MnFeCo2 (P4/mmm) by r2SCAN -> heat of formation -0.20 eV/atom
NaWO2(AsO4) (Pna2_1) by r2SCAN -> total magnetic moment per atom 0.00 μB/atom
cubic Laves phase CaPt2, (1 1 1) facet by PBEsol -> γ_surf 1.49 J/m2
Sr2ZnP2 (Cmc2_1), no spin by HSEsol -> heat of formation -1.06 eV/atom
β-Zn2V2O7 by derived from HSE06, and from the study of self-trapping (r2SCAN, with the carrier's self-interaction removed), with any spin-orbit correction -> calculated conduction band minimum relative to the small hole polaron level, with any spin-orbit correction to E_g 1.85 eV
BaLaAuS3 (Cmcm) by HSE06 -> calculated energy band gap 2.55 eV
Ba3CeCr2O9 (P-3m1) by r2SCAN -> heat of formation -2.87 eV/atom
Ba3Ag4Cd4 (Immm) by r2SCAN -> heat of formation -0.29 eV/atom
Ba3OSe2 (C2/c) by r2SCAN+U ΔSCF, scaled to measurement -> estimated lowest 4f→5d absorption energy of Ce³⁺ 2.51 eV
CsFe(SO4)2 (P-3) by r2SCAN+U -> volumetric swelling on lithium uptake 5.6 %, average Li intercalation voltage 3.05 V, decomposition energy after filling with lithium (negative if stable) 18 meV atom⁻¹, average binding energy per Li atom in the voids 3.05 eV
LiY3Zn2 (P-3m1) by r2SCAN -> heat of formation -0.24 eV/atom
iota-phase Ce7O12 by r2SCAN -> shear elastic modulus 59 GPa, tensile modulus 157 GPa
Sc2Co5GaB2 (P4/mbm), (2 0 1) facet, no spin by PBEsol -> electron work function 4.23 eV
Ga2Te3 (Cc), neutral tellurium vacancy defect (v_Te) by r2SCAN+rVV10 -> change in total supercell magnetisation on introducing a vacancy 0.00 Bohr magnetons
ZrFe15P64 (C2) by r2SCAN -> heat of formation -0.29 eV/atom
BaGdO2 (R-3m), (0001) facet by r2SCAN -> γ_surf 0.39 J/m2
La2Ni2O5 (C2/c) by HSE06 -> calculated energy band gap 3.45 eV
Fe6Ti4O15 (P-1) by r2SCAN+U (remark: the magnetic order is undecided) -> total magnetic moment per atom 0.64 μB/atom
Ti4Cu2O (Fd-3m), (1 1 1) facet by r2SCAN -> ΔE_ads(H2O) at the r²SCAN level -1.05 eV, ΔE_ads(NH3) at the r²SCAN level -1.25 eV, adsorption energy of H2O relative to that of NH3 at the r²SCAN level 0.194 eV
Ir3Al (Imm2) by r2SCAN -> heat of formation -0.42 eV/atom
CaFe3Ti4O12 (Im-3), gap: HSE06, wavelength: 589, thickness: 500 by r2SCAN+U with independent particles and HSE06's gap, where absorption reaches 1 per μm (remark: 0.32 eV above the gap) -> threshold energy hν for an absorption coefficient of 1 per micron 2.34 eV
Ag16CdBe7Si8Te32 (I-4) by HSEsol -> total magnetic moment per atom 0.00 μB/atom
Ca3Mg2Ni13 (R-3m) by r2SCAN -> shear elastic modulus 58 GPa, tensile modulus 150 GPa
ZnSn(BO3)2 (R-3) by HSE06 with spin-orbit coupling where it matters, at 300 K -> n-type DOS effective mass m_d* at the HSE06 level 0.57 mₑ